We ran DFT (r2SCAN) on the (1 0 0) Ga<sub>2</sub>Ni<sub>5</sub>Si surface (I4/mmm) (thickness t = 7.3 Å) and found that its E<sub>surf</sub> is 1.71 J m-2.